DFT results

Within OFR2, a tungsten-on-zirconium substitution (W_Zr) in YZr2Pt9 (space group P4/mmm) (1 of 4 replaced) is found to have a near-Fermi-level density of states (DOS, window half-width ≈ 0.4 eV) of 0.316 states/eV per atom.
Within r²SCAN+SOC, an indium-on-germanium substitution (In_Ge) in BaNi3Ge2 (space group P63/mmc) (1 of 12 replaced) is found to have a near-Fermi-level density of states (DOS, window half-width ≈ 0.4 eV) of 0.617 states/eV per atom.
A neutral scandium vacancy (V_Sc) (next to 4 Sc and 8 Y) in Y5Sc3 (space group P4mm) (periodic cell with 32 atoms) was studied in HSE12s, where its near-Fermi-level density of states (DOS, window half-width ≈ 0.4 eV) equals 1.546 states/eV per atom.
A tin-on-gallium substitution (Sn_Ga) in Mn2RhGa (space group F-43m) (1 of 8 replaced) was studied in DFT-PBEsol (remark: not the ground state; doubtful), where its near-Fermi-level density of states (DOS, window half-width ≈ 0.4 eV) equals 1.140 states/eV per atom and its net magnetic moment of the simulation cell (spin only) equals 50.22 μ_B.
Within DFT-PBEsol, a cobalt-on-palladium substitution (Co_Pd) in PdAu3 (space group P63/mmc) (1 of 6 replaced) is found to have a near-Fermi-level density of states (DOS, window half-width ≈ 0.4 eV) of 0.517 states/eV per atom, a spin polarization near EF of -33.01 %, a net magnetic moment of the simulation cell (spin only) of 2.021 μ_B and a highest spin moment of any atom of 1.931 μ_B.
A neutral tellurium vacancy (V_Te) (site 3 of 3) in NbW3Se5Te3 (space group Cm) (periodic cell with 24 atoms) was studied in DFT-HSE06, where its near-Fermi-level density of states (DOS, window half-width ≈ 0.4 eV) equals 0.285 states/eV per atom.
A neutral Os-on-Y antisite in YOs3B2 (space group P6/mmm) (36-atom cell) was studied in DFT-PBEsol, where its near-Fermi-level density of states (DOS, window half-width ≈ 0.4 eV) equals 0.558 states/eV per atom.
A zinc-on-silicon substitution (Zn_Si) (4-fold site) in IrNiSi4 (space group R-3m) (1 of 16 replaced) was studied in DFT (LDA), where its near-Fermi-level density of states (DOS, window half-width ≈ 0.4 eV) equals 0.274 states/eV per atom.